PBEsol on HSE06 geometries predicts that a C-for-N substitution paired with an Al vacancy defect in AlN (charge -1, spin 1/2, about Cs symmetry, nucleus: Al with 4 N at 1.80 to 1.91 Å, 3.79 Å from the atom with the most spin, mean of 2 alike) (remark: this charge is never the stable one) has a quadrupole coupling eQVzz/h of ²⁷Al of -7.62 MHz and a net spin on the atom (in its Voronoi cell) of 0.000 electrons.